Computed values

Calculations on La4AsPSe2 [C2, No. 5] with optPBE-vdW (remark: doubtful: it includes the strain energy of another functional's geometry) yield an excess enthalpy over a mechanical mixture of C2/c La2AsSe and C2/c La2PSe of 1.999 meV per atom.